Q: What does r2SCAN+rVV10 give for the etch step (*O)GeF3 + HCl(g) → *OH + GeClF3(g) (HCl breaking the last Ge-O back bond; once the site has reacted with 2 HF; Ge in place of the reacting Si atom; the site also has a dative bond to *OH) on α-cristobalite SiO2(101) with 4.9 single silanols per nm² (1.63 nm² cell)?
A: The bond length d_O–H in the product for the bond formed in the reaction is 0.97 angstrom.